With r²SCAN-D4//ωB97X-D3(BJ), we obtain for the gas-phase dissociation MoMeF3 → MoF3 + CH3 (remark: not checked against measurements) a bond dissociation energy at 0 K of 2.26 eV.
With ωB97M-V//ωB97X-D3(BJ), we obtain for gaseous Mo(CO)4(SMe2)⁻ (anion of: tetracarbonyl(dimethyl sulfide)molybdenum) a ground-state spin multiplicity of 2.
With r²SCAN + Boltzmann transport with a constant mean free path, we obtain for PdPb₂ in I4/mcm, No. 140 (r2SCAN lattice parameters and atomic positions) (remark: not checked against measurements) a transverse orbital magnetoresistance Δρ/ρ (averaged over three axes, with field times mean free path at 100 T nm) of 2.8 %, a transverse orbital magnetoresistance Δρ/ρ (averaged over three axes, with field times mean free path at 1000 T nm) of 63 %, a longitudinal orbital magnetoresistance Δρ/ρ (averaged over three axes, with field times mean free path at 100 T nm) of 1.8 % and a longitudinal orbital magnetoresistance Δρ/ρ (averaged over three axes, with field times mean free path at 1000 T nm) of 28 %.
Calculations on the loss of one Cl atom from adsorbed AlCl₂I to the Al/Ni-terminated NiAl(110) surface, leaving AlClI* and Cl* with optB88-vdW//rev-vdW-DF2 (remark: the same calculation in rev-vdW-DF2 missed its lab check; a pose with a barely broken bond is lower) yield an activation barrier from the adsorbed reactant of 0.47 eV.